{"compound": "ordered ZrSe1.5S0.5", "space_group": "Cm", "system": "two-dimensional (2D) nanosheet, 2 layers", "method": "PBE0@PBE", "EA [eV]": 4.6}
{"compound": "Cs2MgCdBr6", "space_group": "P-3m1", "method": "DFT (PBEsol)", "remark": "doubtful", "hole effective mass mh* harmonically averaged over directions [m_0]": 1.276}